Calculated properties

compound; system; theory; remark; C_Q (e²qQ/h) of ⁶⁷Zn [MHz]
amorphous-phase InGaZnO4; "Zn atom (bonded to 4 O; to 5 O without the defect; 1.91 Å from the defect) at an O vacancy (charge +2; the missing O was bonded to 1 In, 1 Ga and 2 Zn; nearest metals Zn at 1.9 Å, Ga at 2.1 Å, Zn at 2.5 Å, In at 3.0 Å and Ga at 3.1 Å)"; LAK on r2SCAN geometries; "such values missed their lab check; a learned potential made the glass"; 31.1